First-principles data

Compound, Symmetry, Case, Theory, Remark, Net spin moment of the cell [μB], Largest spin moment on one atom [μB]
In5GaPAs5, P3m1, "neutral As-on-In antisite (site 5 of 5), 36-atom cell", r2SCAN, doubtful, 0.125, 0.018